Calculated properties

According to DFT (PBEsol), the (110) surface of Cd₃SeS₂ [Cmc2₁] (t_film = 18.8 Å) has an ionisation energy of 5.91 eV.
At the DFT (PBEsol) level, the (010) surface of InGaS3 [Cc] (6.7 Å film) shows a surface energy per unit area of 0.41 J/m².
According to PBE+D3(BJ), a Ga dopant on a Mo site in TaMoS₄ [P6̄m2] (site fraction 1/4) has a density of electronic states g(E) within roughly 0.4 eV on either side of the Fermi level of 0.573 states/eV per atom.
According to DFT (PBE), the (111) surface of L12 NbZn3 [Pm-3m] (4.5 Å film) has a WF of 4.20 eV.
At the PET-MAD-S 1.6+D3(BJ) (machine-learned potential) level, InBiSb₂Se₂Te₄ [Pm] shows a compression modulus of 30 GPa.
At the PBE+D3(BJ) level, a two-dimensional (2D) nanosheet of HfZrS₂Se₂ [Cm] (3 layers thick) shows an electron affinity of 5.22 eV.
According to RPBE, As substituting for Te in Cs3TeF [Pm-3m] (1 in 7) has a total spin moment ms of the cell of 1 μB and a maximum local spin moment of 0.759 μB.
At the DFT (PBE) level, SrPd₂Ge₂ [I4/mmm] shows a density of electronic states g(E) within roughly 0.2 eV on either side of the Fermi level of 0.554 states/eV per atom.
According to PET-OMAD-S (machine-learned potential), a B dopant on a C site (site 2 of 2) in Si₄C₃Ge [P4̄m2] (site fraction 1/12) has a substitutional energy of 0.32 eV.
At the r2SCAN meta-GGA level, HfVN2 [P-6m2] shows a cell volume per atom of 10.1 A^3/atom.
According to r2SCAN+D3(BJ), Sc₂CN [P4/mmm] has a cell volume per atom of 11.9 A^3/atom.
According to DFT (PBEsol), a neutral Zn vacancy (site 1 of 2) in MgZn₃F₈ [Immm] (periodic cell with 36 atoms) has a computed largest gap near EF of 4.435 eV and a computed HOMO-LUMO energy gap ΔEHL of 0.000 eV.